First-principles data

amorphous form of InGaZnO4, O atom (bonded to 2 In and 1 Ga; 3.72 Å from the defect) at an O vacancy (charge 0; the missing O was bonded to 2 In and 1 Zn; nearest metals In at 1.8 Å, In at 1.8 Å, Zn at 2.9 Å, Zn at 3.4 Å and Ga at 3.6 Å) by HSE06 on r2SCAN geometries (remark: such values missed their lab check; a learned potential made the glass) → quadrupole coupling C_Q of ¹⁷O 4.44 MHz